Computed values

Formula & Symmetry & System & Functional & Remark & Result \\
\hline
MoO₂Cl₂ on Si-terminated Mo₃Si(110) with 7.4 preadsorbed CH₃ per nm² & - & A = 1.35 nm² & rev-vdW-DF2 & this method missed its lab check on clean surfaces; the surface itself rearranges; the layer rearranges into a higher form than its reference, and a lower one may exist; it may split as it lands; the layer has a lower arrangement that the search missed & change in E_ads with respect to the pristine surface (positive = less strongly bound) 1.71 eV \\
wurtzite GaN & P63mc & Ca on Ga's site next to interstitial Li, charge 0, atom: N with 1 Li at 1.85 Å, 3 Ga at 1.93 to 1.94 Å and 1 Ca at 2.23 Å, 1.9 Å from the defect & PBEsol ΔSCF on r2SCAN geometries & such values missed their lab check & N 1s XPS chemical shift relative to the defect-free host -0.61 eV \\
a-In-Ga-O (cation ratio In:Ga = 2:1) & - & In atom (with a share of the trapped electrons; neighbours O at 2.12, 2.25, 2.27 and 2.29 Å; nearest metal Ga at 2.75 Å; 1.97 Å from the defect) at an O vacancy holding one H (charge -1; as H on metal; the missing O was bonded to 2 In and 1 Ga; nearest metals Ga at 1.5 Å, In at 2.0 Å, In at 2.6 Å, In at 3.2 Å and Ga at 3.2 Å) & HSE06 ΔSCF on r2SCAN geometries & not checked against measurements; a learned potential made the glass; it may ionize in a larger cell; metals trap two of the electrons, and in HSE06 such forms are almost never as stable as charge +1; without the cell's charged background, about 0.2 eV higher per unit of positive charge & XPS chemical shift ΔE_b of the In 3d level relative to its mean in the defect-free film -0.53 eV \\
bare Pt(111) surface & - & surface Pt atom (bonded to H and 9 Pt, and to Si of the adsorbate; 0.2 Å above the adsorbate-free surface's top heavy atom) beside reacted SiH(NMe2)3 (split into C6H18N3Si (on Pt) and H (on Pt)), at a coverage of 0.94/nm² & r2SCAN+rVV10 & other products may be lower & platinum–hydrogen bond length 1.87 Å; smallest bond length d(Pt–Pt) 2.78 Å; largest bond length d(Pt–Pt) 2.93 Å; Pt(surface)-Si(adsorbate) bond distance 2.28 Å \\
an O vacancy with added N near the interface of amorphous ZrO2 on amorphous SiO2 & - & 1.2 Å into the amorphous ZrO2 from interface 1 & r2SCAN & one site in one model; the defect moves or rebonds away from this site; a lower structure may be missing; not checked against measurements & nitrogen binding energy (positive when bound, relative to the free atom) for a midgap Fermi level in amorphous ZrO₂ 3.02 eV \\
(101)-oriented alpha-cristobalite SiO₂ with a silanol number of 4.9 OH/nm2 (all single silanols) & - & reaction O-ZrCl(OH)2* + H2O → O-Zr(OH)3* + HCl (co-reactant's ligand exchange; following O-H* + ZrCl4 → O-ZrCl3* + HCl and then O-ZrCl3* + H2O → O-ZrCl2(OH)* + HCl and then O-ZrCl2(OH)* + H2O → O-ZrCl(OH)2* + HCl; the grafted Zr is bonded to one O and one OH of the surface), simulation cell of area 1.63 nm² & r2SCAN+rVV10 & - & position of the slab's highest filled level on the vacuum scale prior to the reaction step -8.04 eV; energy of the slab's lowest unoccupied state relative to the vacuum level before reaction -2.32 eV; ε_HOMO of the product slab relative to the vacuum level after removal of any volatile product -7.67 eV; energy of the slab's lowest unoccupied state relative to the vacuum level after reaction and removal of any gas-phase product -1.26 eV \\
monoclinic zirconium(IV) oxide & P2₁/c & C(O) defect, on O bonded to 3 Zr at 2.09 Å on average, magnetization 1 μB per cell at charge +5 and 0 μB per cell at charge +4, not the lowest-energy form at charge +4 & HISS & it has rearranged away from the named sites; one charge is never the lowest (negative U); such values missed their lab check & Franck–Condon shift d_FC in charge state +5, from the geometry of charge state +4 1.87 eV; S (q = +5, from the q = +4 geometry) 56; accepting-mode phonon energy ħΩ for charge state +5, along the +5/+4 configuration coordinate 30 meV; Franck–Condon shift d_FC in charge state +4, from the geometry of charge state +5 1.90 eV; S (q = +4, from the q = +5 geometry) 40; accepting-mode phonon energy ħΩ for charge state +4, along the +5/+4 configuration coordinate 44 meV \\
otherwise H-covered Si(001)-2×1, with its top layer of Ge & - & reaction GeH2C4H9* → GeH3* + CH2C(CH3)2(g) (β-hydride elimination; the group's β H atom goes to the Ge atom that bore the alkyl) at the two atoms of one dimer (Ge-GeH2C4H9 and Ge-H), simulation cell of area 2.36 nm² & r2SCAN+rVV10 & - & μ_z(TS) − μ_z(initial surface) per cell with z pointing out of the surface 0.49 e Å; Hirshfeld (stockholder) charge of the reacting Ge atom in the transition structure 0.29 e; Hirshfeld (stockholder) charge of the reacting H atom in the transition structure -0.02 e; reaction-induced change in the cell's outward surface dipole, with any gaseous byproduct removed, relative to the surface before the step -0.20 e Å \\
HfO₂ (hafnium(IV) oxide) & Pca2₁ & Si(Hf)-Oᵢ associate, charge +1, spin 1/2, about C1 symmetry, nucleus: O with 3 Hf at 1.99 to 2.07 Å, 2.38 Å from the atom with the most spin & r2SCAN on HSE06 geometries & the electron may be partly the host's own & ¹⁷O quadrupole coupling constant -1.21 MHz; Voronoi spin population of the atom 0.049 electrons \\
amorphous InGaZnO_x (In/Ga/Zn molar ratio 3/1/1) & - & O atom (bonded to 1 In and 2 Ga; 3.04 Å from the defect) at an O vacancy holding two H (charge 0; as two H on metals; the missing O was bonded to 1 In and 2 Ga; nearest metals Ga at 2.0 Å, Ga at 2.2 Å, In at 2.7 Å, In at 3.4 Å and In at 3.6 Å) & HSE06 on r2SCAN geometries & such values missed their lab check; a learned potential made the glass & nuclear quadrupole coupling constant C_Q of ¹⁷O 5.77 MHz \\
gaseous Cr(CO)4(OH2) & - & name: aquatetracarbonylchromium & ωB97X-D3(BJ) & - & zero-point vibrational energy 1.618 eV \\
SiHCl₂ coadsorbed with a pre-existing CH₃ adlayer (10.3 per nm²) on Si-terminated C54-TiSi₂(111) & - & A = 1.36 nm² & r2SCAN+rVV10//rev-vdW-DF2 & the same calculation in rev-vdW-DF2 missed its lab check on clean surfaces; the surface itself rearranges; includes a transfer of charge that depends on the cell, and is probably overstated; the layer has a lower arrangement that the search missed; may include a further rebuilding of the surface; it binds differently on the clean surface & change in E_ads with respect to the pristine surface (positive = less strongly bound) 1.69 eV \\
gaseous GeHCl2 & - & name: dichlorogermyl radical & G0W0@ωB97X-D3(BJ)//ωB97X-D3(BJ) & not checked against measurements & IE of occupied level 13, numbered from the top with degenerate levels merged 25.7 eV \\
α-gallium sesquioxide & - & C(O) defect, q = -1, S = 1/2, n_def = 1 × 10²⁰ cm⁻³, no scattering by free electrons or holes & PBEsol (partly with r2SCAN force constants) + T-matrix and Boltzmann transport & the same calculation in r2SCAN missed its lab check on dopants that give free carriers; the defect's scattering is probably a little low; leaves out scattering by the defect's spin or reorientation; the change in the bonds probably reaches beyond the atoms calculated & mean phonon scattering rate at 1.5 THz due solely to defect-induced IFC changes 0.61 ns⁻¹; mean phonon scattering rate at 2 THz due solely to defect-induced IFC changes 2.3 ns⁻¹; mean phonon scattering rate at 3 THz due solely to defect-induced IFC changes 47 ns⁻¹; mean phonon scattering rate at 4 THz due solely to defect-induced IFC changes 53 ns⁻¹; mean phonon scattering rate at 6 THz due solely to defect-induced IFC changes 31 ns⁻¹; mean phonon scattering rate at 8 THz due solely to defect-induced IFC changes 90 ns⁻¹ \\
otherwise H-terminated Si(110) & - & band of the bend of SiH bonded to three Si (2 modes per cell) at the reacting site after the step Si2H6(g) → Si2H5* + H* (at two bonded surface atoms (bare Si and bare Si)), simulation cell of 1.3 nm² & r2SCAN+rVV10 & not checked against measurements; the product may have lower forms & surface-normal component of the infrared intensity per cell 1.7 km/mol \\
the reaction 2 Ni(tmeda)Cl2(g) + 13/3 Al(CH3)3(g) → Ni2Al3(s) + 4/3 AlCl3(g) + 2 tmeda(g) + 13/4 C2H4(g) + 13/2 CH4(g) & - & tmeda: tetramethylethylenediamine & ωB97M(2) with measured sublimation enthalpies and rev-vdW-DF2's formation energy of the solid & the same calculation in ωB97M-V missed its lab check & Δ_rH(298 K) -4.73 eV \\
vapor-phase oxidative addition (OA) step Co(CO)₃ + CH₄ → CoH(CH₃)(CO)₃ & - & - & CCSD(T)//ωB97X-D3(BJ) & the same calculation in ωB97M-V missed its lab check on transition metals' reaction enthalpies; a large T1 diagnostic; a species has a lower, rearranged form & reaction enthalpy ΔH_r (298 K) 44.8 kJ mol⁻¹ \\
homogeneous gas-phase protolytic reaction between Si(CH₃)₃(NH₂) and NH₃ producing Si(CH₃)₂(NH₂)₂ and CH₄ & - & - & CCSD(T)//ωB97X-D3(BJ) & - & reaction enthalpy ΔH_r (298 K) -67.4 kJ mol⁻¹ \\
gaseous RuOCl & - & name: chlorooxoruthenium & binary-encounter-Bethe (BEB) theory on G0W0 levels//ωB97X-D3(BJ) & not checked against measurements; a ground state's spin is unsure & total cross section for ionization by electron impact at 70 eV 10.5 Å²; total cross section for ionization by electron impact at 100 eV 10.4 Å²; total cross section for ionization by electron impact at 200 eV 8.49 Å²; total cross section for ionization by electron impact at 500 eV 5.11 Å²; total cross section for ionization by electron impact at 1000 eV 3.13 Å² \\
InP (indium monophosphide) & - & N(P)-V(P) associate, lowest formation energy configuration for each q & r2SCAN & - & lowest principal value of the force dipole tensor at defect charge q = -1, Fermi level at the top of the valence band (positive when it dilates the crystal) -24.8 eV; intermediate principal component of the defect elastic dipole in charge state -1, Fermi energy at the valence-band maximum, positive for a defect that expands the host -23.7 eV; elastic dipole tensor, max. principal value (q = -1, E_F at VBM, > 0 for expansion) -13.0 eV \\
interstitial O near the interface of amorphous HfO2 on amorphous In3GaZn2O8 & - & 4.3 Å into the amorphous In3GaZn2O8 from interface 2, bonded to 2 In + 2 Zn at charge +2, bonded to 3 In + 1 Zn at charge -2, Fermi level at the VBM of amorphous In3GaZn2O8, against O2 molecules & r2SCAN & one site in one model; the defect moves or rebonds away from this site; not checked against measurements & defect formation energy in charge state +1 0.53 eV \\
H2O2 adsorbed on bare wurtzite ZnO(10-10) & - & coverage 0.75 per nm², intact & r2SCAN+rVV10 & - & adsorbate charge state from Bader charge analysis (net charge, electron gain negative) -0.02 e; ΔE_vac on adsorption 0.05 eV \\
bulk solid SnF₄ & I4/mmm & etch reaction SnF4(s) + 3 H2(g) → SnH3F(g) + 3 HF(g) & HSE06-D3(BJ)//r2SCAN+rVV10 & only r2SCAN+rVV10 has a lab check's verdict & energy of the overall reaction per atom removed 2.26 eV \\
threefold-coordinated Ge atom bonded to two Ge and one O, close to the GeO₂/Ge(001) interface & - & 0.9 Å into the Ge from interface 1, total charge -1, reaction: Ge-H → bare Ge + H in a nearby bond & r2SCAN + transition-state theory with a kT/h prefactor & one path at one site in one model; more than one step, with one saddle converged; a carrier stays in the bands, so the reacting atoms have another charge; not checked against measurements & common logarithm of the forward rate coefficient in s⁻¹, with zero-point correction, at 125 °C -10.5; common logarithm of the forward rate coefficient in s⁻¹, with zero-point correction, at 400 °C -0.7; log10 of the ZPE-corrected reverse rate constant in s⁻¹ at 125 °C 4.9; log10 of the ZPE-corrected reverse rate constant in s⁻¹ at 400 °C 8.4 \\